Computed values

At the r2SCAN+rVV10 shifted to the HSE06 gap level, Ba3Si2As4 (C2/c) shows a theoretical onset–gap separation (E_onset − E_gap) of 0.30 eV, a photon energy hν at the 10 per micron onset of direct absorption of 2.06 eV, an α_dir(589 nm) of 11 per μm and a photovoltaic efficiency limit of a 0.5 μm film from direct optical transitions of 23.4 %. According to r2SCAN+rVV10 shifted to the HSE06 gap, YAuTe2 (P-42_1m) has a theoretical onset–gap separation (E_onset − E_gap) of 0.04 eV, a photon energy hν at the 10 per micron onset of direct absorption of 2.17 eV, an α_dir(589 nm) of 8.5 per μm and a photovoltaic efficiency limit of a 0.5 μm film from direct optical transitions of 24.3 %.